Relaxed structures from a DFT study of Zn(C2H5)2 adsorbed on Mo(110) precovered with 3.6 N(CH3)2 per nm²

They can include metastable forms and reference structures, such as a clean host or a free molecule. Learned potentials proposed many of the starting structures, and made any amorphous part.

A slab (C8H24Mo64N4), relaxed in rev-vdW-DF2 with the first 32 atoms held:
100
Lattice="10.9074 0 0 -3.6358 10.2836 0 0 0 27.5" pbc="T T F"
Mo 0 0 6
Mo 2.727 0 6
Mo 5.454 0 6
Mo 8.181 0 6
Mo -0.909 2.571 6
Mo 1.818 2.571 6
Mo 4.545 2.571 6
Mo 7.272 2.571 6
Mo -1.818 5.142 6
Mo 0.909 5.142 6
Mo 3.636 5.142 6
Mo 6.363 5.142 6
Mo -2.727 7.713 6
Mo 0 7.713 6
Mo 2.727 7.713 6
Mo 5.454 7.713 6
Mo 0.909 1.285 8.226
Mo 3.636 1.285 8.226
Mo 6.363 1.285 8.226
Mo 9.089 1.285 8.226
Mo 0 3.856 8.226
Mo 2.727 3.856 8.226
Mo 5.454 3.856 8.226
Mo 8.181 3.856 8.226
Mo -0.909 6.427 8.226
Mo 1.818 6.427 8.226
Mo 4.545 6.427 8.226
Mo 7.272 6.427 8.226
Mo -1.818 8.998 8.226
Mo 0.909 8.998 8.226
Mo 3.636 8.998 8.226
Mo 6.363 8.998 8.226
Mo 2.713 0.004 10.448
Mo 8.154 0.011 10.445
Mo -2.716 7.718 10.45
Mo 1.802 10.277 10.43
Mo 10.88 0.031 10.484
Mo -0.891 2.563 10.479
Mo 1.815 2.564 10.456
Mo 4.547 2.573 10.477
Mo 7.282 2.556 10.495
Mo 0.921 5.144 10.458
Mo 3.643 5.13 10.47
Mo 9.079 5.149 10.451
Mo 6.362 5.151 10.457
Mo -0.001 7.709 10.462
Mo 2.736 7.69 10.466
Mo 5.466 7.698 10.476
Mo 8.113 3.902 12.548
Mo 3.599 9.01 12.55
Mo 6.353 9.038 12.548
Mo 3.642 1.232 12.559
Mo 0.018 3.889 12.554
Mo 1.878 6.429 12.597
Mo -0.938 6.456 12.592
Mo -1.815 8.985 12.585
Mo 0.894 8.984 12.575
Mo 0.912 1.275 12.675
Mo 6.402 1.307 12.665
Mo 5.372 3.795 12.689
Mo 2.72 3.889 12.659
Mo 7.301 6.397 12.687
Mo 4.611 6.482 12.686
Mo 9.125 1.227 12.892
N 7.56 1.171 14.506
N -0.201 1.602 14.507
N 3.882 3.61 14.472
N 6.064 6.588 14.464
H 4.214 1.458 14.584
H -0.598 3.748 14.576
H 5.851 8.728 14.639
H 3.641 9.318 14.754
H 7.912 3.225 14.948
H 6.175 4.544 15.042
H 3.686 5.646 15.099
H -3.309 9.92 15.107
C 3.83 2.33 15.183
C -0.148 2.908 15.176
C 6.075 7.822 15.248
C 3.677 10.267 15.334
C 7.568 2.3 15.443
C 6.419 5.538 15.437
H 0.88 3.171 15.473
C 3.513 4.629 15.481
C 0.12 0.615 15.554
H 2.818 2.098 15.56
H 7.501 5.569 15.671
H 2.443 4.551 15.752
H 7.046 7.962 15.758
H 6.338 0.062 15.852
H 6.563 2.495 15.862
H 5.274 7.807 16.017
H 1.024 0.922 16.115
H 4.517 2.331 16.056
H -0.772 2.923 16.09
H 4.467 10.134 16.098
H 10.2 0.522 16.286
H 8.245 2.091 16.294
H 4.097 4.481 16.409
H 5.87 5.689 16.387
